Calculated properties

Q: What does r2SCAN+rVV10 give for the interface between Pd(111) and orthorhombic perovskite-structured LaScO$_3$(100)?
A: The spacing is 1.95 Å.

Task: estimate the r2SCAN+rVV10 result for cubic CdS(110) deposited on hexagonal Ba$_4$Ta$_2$O$_9$(0001), lattice match 2.
Answer: work of separation 0.791 J/m², shortest distance across 2.11 Å and interface dipole 3.23 eV

Q: What does r2SCAN+rVV10 give for hexagonal WB$_2$(0001) deposited on cubic SrTe(100) (remark: this method failed a lab check: work of separation)?
A: The work of separation is 1.33 J/m².

Q: What does r2SCAN+rVV10 give for monoclinic MoO$_2$(010) deposited on cubic PtAl(100)?
A: The work of separation is 1.16 J/m², the shortest distance across is 1.78 Å and the contact potential is 1.47 eV.

Task: estimate the r2SCAN+rVV10 with HSE06 band edges result for orthorhombic CaSc$_2$O$_4$(100) grown on cubic BP(111)B, lattice match 2.
Answer: valence offset (film less substrate) -3.15 eV and conduction offset (film less substrate) 0.0929 eV

Q: What does r2SCAN+rVV10 give for tetragonal TiAl(110) deposited on rhombohedral Ba$_2$NF(10$\bar{1}$4) (remark: this method failed a lab check: work of separation)?
A: The work of separation is 1.63 J/m².

Task: estimate the r2SCAN+rVV10 result for cubic Si(100) deposited on α-B$_6$O(10$\bar{1}$1).
Answer: work of separation 3.09 J/m², shortest distance across 1.78 Å and interface dipole -1.00 eV

Q: What does r2SCAN+rVV10 with HSE06 band edges give for M-GdNbO$_4$(110) grown on trigonal CaZn$_2$As$_2$(10$\bar{1}$1) (remark: 4f levels left out)?
A: The valence offset (film less substrate) is -4.14 eV and the conduction offset (film less substrate) is -0.171 eV.